First-principles data

TaSnPtS6 [P1], Nb substitutional on Ta, 1 out of 4
functional: SOGGA
remark: doubtful: it includes the strain energy of another functional's geometry
energy of substitution: -0.63 eV

Rb2Zn3S4 [Ibam], Sb substitutional on S, 1 out of 16
functional: HSE
energy of substitution: 3.03 eV

Mg2Cd4Se3Te3 [Cm], Sb substitutional on Mg (next to 3 Se and 1 Te), 1 out of 6
functional: GGA-PBEsol
energy of substitution: 3.26 eV

ZrMoSi4C6 [Pmm2], Hf substitutional on Zr, 1 out of 4
functional: GGA-PBEsol
energy of substitution: -0.15 eV

Ga3Al4P2As5 [R3m], Sn substitutional on As (site 1 of 5), 1 out of 15
functional: r²SCAN
energy of substitution: 1.96 eV

Ca3Mg2Al7 [C2/m], Hg substitutional on Al (6-fold site), 1 out of 21
functional: r²SCAN
energy of substitution: -0.02 eV

KZn4P3 [R-3m], As substitutional on P (6-fold site), 1 out of 12
functional: GGA-PBEsol
energy of substitution: 0.12 eV

Heusler MnCo2Ge, Lu substitutional on Mn, 1 out of 8
functional: PET-OMat-S (machine-learned potential)
energy of substitution: 0.14 eV

TaVN [P3m1], Nb substitutional on Ta, 1 out of 9
functional: GGA-PBEsol
energy of substitution: 0.03 eV

C49 TiSi2 [Cmcm], Pt substitutional on Si (12-fold site), 1 out of 20
functional: LDA
remark: doubtful: it includes the strain energy of another functional's geometry
energy of substitution: 0.15 eV

Mg2WMoO6 [R3], Cl substituting for O (site 2 of 2), 1 in 24
functional: r²SCAN
energy of substitution: 3.89 eV

CaGeO3 wollastonite, Sc substitutional on Ca (site 3 of 3), 1 out of 6
functional: SevenNet-0 (machine-learned potential)
energy of substitution: -0.12 eV

Ti3Pt2Zn [Pmma], Hf substitutional on Ti (next to 4 Pt, 4 Ti and 4 Zn), 1 out of 12
functional: GGA-PBEsol
energy of substitution: 0.25 eV

antiferrodistortive SrTiO3, Bi substitutional on Sr, 1 out of 8
functional: r²SCAN
energy of substitution: 6.20 eV

Sr5Zn6 [C2/m], Li substitutional on Zn (site 3 of 3), 1 out of 18
functional: GGA-PBEsol
energy of substitution: 0.49 eV

PtCoO2 [R-3m], Lu substituting for Pt, 1 in 7
functional: vdW-DF-cx
remark: doubtful: it includes the strain energy of another functional's geometry
energy of substitution: -3.97 eV

cubic Y2O3, Ta substitutional on Y (site 1 of 2), 1 out of 16
functional: SOGGA
remark: doubtful
energy of substitution: 4.94 eV

GaAl3As3Sb [Amm2], Sn substitutional on Al (next to 2 As and 2 Sb), 1 out of 12
functional: r2SCAN+SOC
energy of substitution: 1.73 eV

Mg15Y [P-6m2], Cu substitutional on Mg (site 1 of 5), 1 out of 45
functional: HSE
energy of substitution: 0.30 eV

ZrNiSi2 [Cmcm], Cu substitutional on Ni, 1 out of 8
functional: r²SCAN
energy of substitution: 1.43 eV

BaYBSe4 [P21/m], Cl substitutional on Se (site 1 of 3), 1 out of 16
functional: r²SCAN
energy of substitution: -0.34 eV

Mg2TiPd9 [P4/mmm], W substitutional on Ti, 1 out of 4
functional: HSE
remark: doubtful
energy of substitution: 2.16 eV

ordered Hf0.75Ti0.25Te2, Bi substitutional on Te (next to 3 Hf) in a sheet, 1 out of 24
functional: GGA-PBEsol
energy of substitution: 1.56 eV

Pt7Cu [Fm-3m], Bi substitutional on Cu, 1 out of 4
functional: HSE
remark: doubtful
energy of substitution: 0.08 eV

Ta2MoSi2C5 [P3m1], Ga substitutional on Si (site 1 of 2), 1 out of 8
functional: r2SCAN+SOC
remark: doubtful: it includes the strain energy of another functional's geometry
energy of substitution: 0.49 eV

Cu2CdSiS4 [Pmn21], Ge substitutional on Cu, 1 out of 8
functional: PET-OMat-S (machine-learned potential)
energy of substitution: 1.85 eV

ZrTi2Al5 [I4/mmm], Sn substitutional on Al (next to 8 Al and 4 Zr), 1 out of 25
functional: r2SCAN+SOC
energy of substitution: 0.74 eV

MgHf4Se8 [R-3m], Zr substitutional on Hf (site 1 of 2), 1 out of 8
functional: optPBE-vdW
remark: doubtful: it includes the strain energy of another functional's geometry
energy of substitution: -0.32 eV

CsAlTe2 [C2/c], Se substituting for Te, 1 in 24
functional: r2SCAN+D3(BJ)
remark: doubtful: it includes the strain energy of another functional's geometry
energy of substitution: -0.71 eV

Pb2GeBr6 [P-31m], Sb substitutional on Pb, 1 out of 6
functional: r2SCAN+rVV10
remark: doubtful: the cell's symmetry or starting geometry may have kept it from a lower structure
energy of substitution: 2.71 eV

AgCuSb [P4/nmm], Pb substituting for Sb, 1 in 8
functional: PET-MAD-S 1.6 (machine-learned potential)
energy of substitution: 0.24 eV

BaCaCdSb2 [Cmc21], Ag substituting for Cd, 1 in 6
functional: LDA
remark: doubtful: it includes the strain energy of another functional's geometry
energy of substitution: 0.47 eV